Computed values

[r2SCAN meta-GGA] HgNaK2F6 (space group P2_1/c): electron mass (at 16° from c) = 6.6 m_e, electron mass (along b) = 11 m_e, electron mass (at 16° from the normal to the bc plane) = 12 m_e
[r²SCAN+rVV10] TlGdPo2 (space group R-3m): mean electron mass = 1.00 m_e
[r2SCAN meta-GGA] Sn2AuLa5 (space group Pbam): permittivity at 633 nm (ε1) = -1.1, permittivity at 633 nm (ε2) = 16
[r2SCAN meta-GGA] Ag2MgBa2 (space group P4/mbm): unscreened plasma energy of free electrons = 3.13 eV, least unscreened plasma energy over polarisations = 2.96 eV, lowest plasmon = 7.64 eV, plasmonic quality −ε1/ε2 at 633 nm = 1.1, sunlight absorbed by an opaque piece = 38 %, daylight through a 10 nm film = 50 %
[HSE06 hybrid DFT] C16H16N4O4 (space group P-1): computed band gap = 3.61 eV
[r2SCAN meta-GGA] Cr2MnSe4 (space group C2/m): gap slope with pressure = -8.7 meV/GPa, computed gap slope with log volume = 0.53 eV, computed least direct gap slope with log volume = 0.54 eV, log moment slope with log volume = 0.36, hydrostatic bulk modulus = 61.1 GPa
[r2SCAN meta-GGA] InCu2La2 (space group Pbam): electrons per atom (filled shells, La 5d) = 2.3, band centre from the Fermi level (filled shells, La 5d) = -2.03 eV, electrons per atom (filled shells, La 4f) = 0.2, band centre from the Fermi level (filled shells, La 4f) = -1.44 eV, electrons per atom (filled shells, Cu 3d) = 9.7, band centre from the Fermi level (filled shells, Cu 3d) = -3.27 eV
[r2SCAN meta-GGA] NbCsO3 (space group P2_1/c): electrons per atom (filled shells, Cs 5p) = 5.9, band centre from the valence band top (filled shells, Cs 5p) = -6.52 eV, electrons per atom (filled shells, Nb 4d) = 2.6, band centre from the valence band top (filled shells, Nb 4d) = -2.98 eV, electrons per atom (filled shells, O 2p) = 4.9, band centre from the valence band top (filled shells, O 2p) = -1.70 eV